Simulation summary

AsBa4Cd2P3 (space group Cm)
functional: MS-B86bl
remark: doubtful: it includes the strain energy of another functional's geometry
energy of mixing from Ba2CdAs2 and Ba2CdP2 in the Ibam structure: 1.344 meV/atom